Calculated properties

We ran r²SCAN+rVV10 on the band of the O-H stretch of hydrogen-bonded OH bonded to Si (the highest in wavenumber of 3 such; one mode per cell) at the reacting site after the step O-H* + SiMe3(OEt) → O-SiMe2(OEt)* + CH4 on OH-terminated amorphous SiO2 (4.1 OH nm⁻²) (1.5 nm² surface cell) (remark: such values missed their lab check in r2SCAN+rVV10; one small patch, and a learned potential made the glass; the product may have lower forms) and found that its harmonic frequency is 3483 cm^-1 and its ω_harm (D in place of H) is 2537 cm^-1.